InNa₃I₅Cl [P1, No. 1]
functional: r2SCAN+D3(BJ)-ATM
Na₃InCl₆–Na₃InI₆ mixing energy (R3̄ endmembers as reference): 9.156 meV/atom